DFT results

Crystal	Space group	Case	Theory	Result
trigonal HfPtSSe3	P3m1	+4.5% biaxial strain in the (0001) plane	optB88-vdW	wavenumber of the lowest-lying optical phonon at the Brillouin zone centre (negative if imaginary) 34.06 cm⁻¹
rhombohedral Cd5S2Se2Te	R3m	-	r2SCAN meta-GGA	wavenumber of the lowest-lying optical phonon at the Brillouin zone centre (negative if imaginary) 22.26 cm⁻¹; κl,avg (300 K) 4.017 W/m·K; κph(300 K) perpendicular to the c axis 4.428 W/m·K; Tr(κL)/3 at 300 K with zero isotopic mass variance 4.082 W/m·K
orthorhombic Nb3Mo5	Fmmm	-	r2SCAN meta-GGA	atomic volume 16.4 A^3/atom
Na2LiSb	F-43m	-	DD-RSH-CAM	theoretical Eg 1.23 eV